Calculated properties

| Formula | Space group | System | Functional | Remark | Result |
|---|---|---|---|---|---|
| α-quartz SiO2 | P3221 | As on Si's site next to B on Si's site, in its lowest form at each charge | r2SCAN | the supercell may bias an open shell's anisotropy; not checked against measurements | minimum principal component of the elastic dipole tensor, charge state +1, Fermi level at the valence band maximum (positive for expansion) -5.7 eV; elastic dipole P_mid (intermediate eigenvalue, positive for outward expansion of the crystal), charge +1, E_F = VBM -3.9 eV; maximum eigenvalue of the elastic dipole tensor P_ij for q = +1 and E_F = E_VBM (positive = expansive) -3.3 eV |
| hydrogen-terminated silicon (110) with one Si-H bond per top-layer atom | - | etch step (*Si)(*SiH)2SiH + H2(g) → (*Si)(*SiH)SiH2 + *SiH2 (H2 breaking the Si-Si chain bond), lateral cell size: 1.25 nm² | rev-vdW-DF2//r²SCAN+rVV10 | r2SCAN+rVV10 missed its lab check on barriers | intrinsic activation barrier (referenced to the adsorbed reactants) 2.83 eV; relative TS energy (separated reactants = 0) 2.79 eV; E_a,rev 1.93 eV |
| a-InGaZnO4 (low density, 5.24 g/cc) | - | O atom (bonded to 3 In and 1 Zn; 2.75 Å from the defect) at an O vacancy holding two H (charge 0; as two H on metals; the missing O was bonded to 2 In and 2 Zn; nearest metals Zn at 2.1 Å, In at 2.2 Å, Zn at 2.6 Å, In at 3.2 Å and Ga at 3.4 Å) | HSE06 on r²SCAN geometries | such values missed their lab check; a learned potential made the glass; includes a lasting rearrangement of the glass | ¹⁷O quadrupolar coupling constant C_Q 2.78 MHz |
| CH2-bridged OSG (SiCOH) with CH2 at 25% of the bridging sites (modeled as Si32C16O48H32) | - | reaction Si-C + NH3 → Si-NH2 + H-C of one molecule with one Si-C bond, attack at the Si of one SiO2C2 unit, 1.85 Å bond taken as typical, leaving C attached to 2 H and 2 Si at 110°, 110° and 111° to this bond | PBE0-D3(BJ) on r²SCAN+rVV10 geometries | the same calculation in r2SCAN+rVV10 missed its lab check on reaction energies; the glass is a bond-switching model | reaction energy relative to the gas-phase molecule and the pristine glass (negative = exothermic) 0.17 eV |
| amorphous In-Ga-Zn-O (In:Ga:Zn = 1:3:2) | - | O atom (bonded to 2 Ga and 1 Zn; 3.22 Å from the defect) at interstitial H (charge -1; as a hydroxyl; nearest metals Ga at 2.4 Å, Zn at 2.7 Å, Ga at 2.9 Å, In at 3.1 Å and In at 3.2 Å) | r2SCAN | such values missed their lab check; a learned potential made the glass; metals trap two of the electrons, and in HSE06 such forms are almost never as stable as charge +1; includes a lasting rearrangement of the glass | ¹⁷O quadrupolar coupling constant C_Q 5.88 MHz; quadrupolar asymmetry 0.62 |
| a-HfO2 with a surface OH coverage of 6.7 per nm² | - | reaction BCl3 → BCl2* + Cl*, surface cell area 1.19 nm², p = 10 Pa | transition-state theory on rev-vdW-DF2//r²SCAN+rVV10 | this method missed its lab check on sticking probabilities; includes a surface proton's move; one patch of a glass that a learned potential made; other bonds change too | log10 of the rate constant from the adsorbed state in s⁻¹ at 250 °C 11.7 |
| Mn–Sn pair (neutral atoms, isolated) | - | energetically lowest electronic state obtained | scalar-relativistic r²SCAN | - | HOMO energy at 1.3 Å -4.08 eV; HOMO energy at 1.4 Å -3.93 eV; HOMO energy at 1.5 Å -4.06 eV; HOMO energy at 1.6 Å -3.91 eV; HOMO energy at 1.8 Å -4.30 eV; HOMO energy at 2 Å -4.64 eV |
| gamma-InSe | R3m | Br on Se's site, on the 3a site with 3 In neighbours at a mean 2.65 Å | HSE06 | this method missed its lab check | most positive stable charge state 1 e; lowest stable charge state q 0.00 e |
| clean Mo(110) | - | ordered monolayer of the phosphonic acid C10H6F17O3P (R-PO(OH)2 → RPO3* + H2, R = 1H,1H,2H,2H-perfluorodecyl), 1-molecule cell, 2.86 molecules/nm² | optB88-vdW on rev-vdW-DF2 geometries | not checked against measurements | grafting energy per molecule from the vapour onto the ungrafted surface (favourable when negative) -4.48 eV |
| layered hexagonal (held flat) Al0.83Sc0.17N with Y on 12.5% of the cation sites | - | stress-free, one quasi-random Al34Sc8Y6N48 cell | LDA | not checked against measurements | cell parameter a 3.429 Å; lattice parameter c 4.298 Å |
| amorphous In-Ga-Zn-O (In:Ga:Zn = 2:1:3) | - | O atom (bonded to 2 In and 2 Zn; 3.05 Å from the defect) at an O vacancy (charge 0; the missing O was bonded to 1 In, 1 Ga and 2 Zn; nearest metals Ga at 1.7 Å, In at 1.9 Å, Zn at 2.0 Å, Zn at 2.6 Å and Ga at 2.8 Å) | LAK on r²SCAN geometries | such values missed their lab check; a learned potential made the glass; it may ionize in a larger cell | ¹⁷O quadrupolar coupling constant C_Q 3.06 MHz |
| Br substituting for one Zr atom at a depth of 4.3 Å in Si-terminated ZrSi2(021) | - | axes c < a < b, Br relaxes off the site | rev-vdW-DF2 | metastable, as a structure with a displaced host atom lies lower | height h of Br above the top atoms of the bare surface -4.61 Å; shift of Br from its lattice site 1.01 Å; d_min(Br–Si) 2.55 Å; net charge on bromine (Bader partitioning) -0.63 e; Δr_max (host atoms) 0.64 Å |
| thallium monotelluride | I4/mcm, no. 140 | crystal structure from r2SCAN | r²SCAN + spin-orbit coupling + Boltzmann transport with a constant mean free path | the same calculation in r2SCAN missed its lab check; without dispersion, so weakly bound layers or chains may lie too far apart; a component's sign depends on the scattering that is assumed; so anisotropic that a polycrystal's value can lie far from the mean | ordinary Hall coefficient R_0 at 295 K in a weak field parallel to a (negative for electron-like carriers) 5.49 ×10⁻¹⁰ m³/C; ordinary Hall resistivity per unit field ρ_H/B at 295 K for weak B along c (negative for electron-like conduction) 47.9 ×10⁻¹⁰ m³/C; direction-averaged initial slope dρ_H/dB of the ordinary Hall resistivity at 295 K (negative if electron-like) 19.6 ×10⁻¹⁰ m³/C |
| gas-phase dissociative electron attachment e⁻ + SiEt(OMe)2 → SiEt(OMe) + OCH3⁻ | - | - | r²SCAN-D4//ωB97X-D3(BJ) | not checked against measurements | thermochemical onset at 0 K 2.03 eV |
| TiBe12 | I4/mmm | r2SCAN structure | r2SCAN | - | Fermi velocity averaged over the Fermi surface 6.73 ×10⁵ m/s |
| the reactant complex of the gas-phase silylation RhCl3 + SiH4 → Rh(SiH3)Cl2 + HCl | - | singlet | PW6B95-D3(BJ)//ωB97X-D3(BJ) | not checked against measurements; a ground state's spin is unsure | enthalpy relative to the separated reactants at 298 K -70.3 kJ mol⁻¹ |
| polar orthorhombic (Pca21) HfO2 with Mg on 3.12% of the cation sites and compensating vacancies on 1.56% of the O sites | - | (001)-oriented film at -2% epitaxial strain, biaxial, one Hf31MgO63 special quasirandom structure, uniform switching in which polar layers become spacers and vice versa | LDA | the same calculation in r2SCAN+rVV10 missed its lab check; real films switch at far lower fields | homogeneous-switching coercive field from the path's steepest slope, forward 15.5 MV/cm; intrinsic E_c from the steepest slope of the path (backward) 13.9 MV/cm |
| slab model of the tetragonal ZrO2 (110) surface (P42/nmc, free-standing, 6 cation layers) | - | indexed using lattice parameters 3.6, 3.6 and 5.2 Å, 1×2 simulation cell, nothing adsorbed, symmetry-restricted geometry | r²SCAN+rVV10 | not checked against measurements; keeps its phase only while its symmetry is held | surface stress σ_s parallel to the 5.08 Å side of the cell (+ tensile, − compressive) -0.01 N/m; surface stress in the in-plane direction orthogonal to the 5.08 Å edge of the surface cell (positive values tensile) 1.02 N/m; surface shear stress magnitude along the 5.08 Å cell vector 0.00 N/m |
| rhodium silicide | Pnma, no. 62 | silicon vacancy (V_Si) | r2SCAN | - | relaxation volume in a 192-site supercell -4.3 Å³; shortest vacancy–Rh distance 2.43 Å |
| clean Cu(111) | - | Cl atom (bonded to Mo, and to Cu of the surface; one of 2 alike) of intact adsorbed MoCl5, θ = 1.14 nm⁻² | r²SCAN on r²SCAN+rVV10 geometries | - | net Bader charge of the chlorine atom in the ground state -0.54 e |
| gas-phase dissociation BBr3(NCMe) → BBr3 + MeCN | - | NCMe: acetonitrile | B2GP-PLYP-D3(BJ)//ωB97X-D3(BJ) | not checked against measurements | bond dissociation energy (BDE) at 0 K 0.48 eV |
| wet-etch step in which HBr in water breaks the Ga-Sb bond of the GaSb cluster model Ga(OH)2(H2O)-SbH2 | - | direct mechanism with no adduct intermediate, 3 additional explicit waters, preformed etchant complex at 1 mol/L | LC-ωPBE-D3(BJ)/SMD//B3LYP-D4 | this method missed its lab check; the change with temperature is unreliable; a lower path may exist; the metal has fewer neighbors than in many solids, so may react far more easily than its film; the metal may hold too few waters; ωB97M-V's barriers on metals are below measured ones | log10 of the Eyring rate constant per bond (s⁻¹) at 80 °C and 1 M preassociated etchant 1.6 |
| A15 Mo3Al | - | - | rev-vdW-DF2 | - | volume 15 Å³ per atom |
| O-covered Ir(111) (0.25 ML, fcc sites, 2×2) | - | surface O atom (bonded to 3 Ir, and to Zr of the adsorbate; 0.2 Å above the adsorbate-free surface's top heavy atom) beside intact adsorbed ZrCp(NMe2)3, θ = 0.98 nm⁻² | r²SCAN+rVV10 | - | distance from O to its nearest bonded Ir neighbour 2.12 Å; d_max(O–Ir) 2.15 Å; r(O_surf–Zr_ads) 2.29 Å |